With DFT-r2SCAN, we obtain for a neutral arsenic-on-antimony antisite (site 1 of 2) in ordered In0.5Ga0.5As0.25Sb0.75 (Amm2, no. 38) (32-atom cell, μ_i = μ_i(pure element)) a formation enthalpy of -0.31 eV. With DFT (LDA), we obtain for the neutral potassium vacancy (site 1 of 2) in Cl6 K2 Na1 Sb1 (R3, no. 146) (30-atom cell, μ_i = μ_i(pure element)) (remark: doubtful: it includes the strain energy of another functional's geometry) a formation enthalpy of 4.75 eV. Calculations on the neutral arsenic vacancy (next to 6 Rh and 3 Ti) in As1 Rh1 Ti1 (P31m, no. 157) (27-atom cell, μ_i = μ_i(pure element)) with DFT-PBEsol yield a formation enthalpy of 1.93 eV. With DFT-PBEsol, we obtain for the neutral silicon vacancy in Nb2 Sc1 Si2 (P4/mbm, no. 127) (30-atom cell, μ_i = μ_i(pure element)) a formation enthalpy of 3.87 eV. With rev-vdW-DF2, we obtain for a neutral Pt vacancy (12-fold site) in YPt3P (Pm) (30-atom cell, from the pure elements) (remark: doubtful: it includes the strain energy of another functional's geometry) a formation enthalpy of 1.65 eV. Calculations on the neutral sulfur vacancy in Pb1 S1 Se2 Sn2 (I4/mmm, no. 139) (30-atom cell, μ_i = μ_i(pure element)) with DFT (LDA) (remark: doubtful: it includes the strain energy of another functional's geometry) yield a formation enthalpy of 2.64 eV. Calculations on neutral boron at an interstitial site in Al1 Cu14 Sn1 (Amm2, no. 38) (48-atom cell, μ_i = μ_i(pure element)) with DFT-PBEsol yield a formation enthalpy of 1.61 eV. Calculations on the neutral hafnium vacancy in Hf1 N4 Ta1 Ti2 (Pmm2, no. 25) (32-atom cell, μ_i = μ_i(pure element)) with PET-OMAD-S (machine-learned potential) yield a formation enthalpy of 3.96 eV. With r2SCAN+SOC, we obtain for a neutral Hf vacancy (site 2 of 2) in Hf2Nb2TiC5 (R3m) (40-atom cell, from the pure elements) (remark: doubtful: it includes the strain energy of another functional's geometry) a formation enthalpy of 6.71 eV. Calculations on the neutral tellurium vacancy (site 5 of 5) in a sheet of ordered Sb2S0.5Te2.5 (20-atom cell, μ_i = μ_i(pure element)) with DFT-HSE06 (remark: doubtful: it includes the strain energy of another functional's geometry) yield a formation enthalpy of 1.40 eV. Calculations on a neutral niobium-on-titanium antisite (site 2 of 2) in C5 Hf1 Nb2 Ti2 (R3m, no. 160) (40-atom cell, μ_i = μ_i(pure element)) with DFT-HSE06 (remark: doubtful: it includes the strain energy of another functional's geometry) yield a formation enthalpy of 0.44 eV. Calculations on a neutral yttrium-on-scandium antisite (site 3 of 3) in N6 Sc5 Y1 (P4/mmm, no. 123) (48-atom cell, μ_i = μ_i(pure element)) with r2SCAN+D3(BJ)-ATM yield a formation enthalpy of 0.84 eV.